Computed values

Compound	Space group	Functional	Formation enthalpy [eV per atom]
CsNaTa2O6	Amm2	GGA-PBEsol	-2.62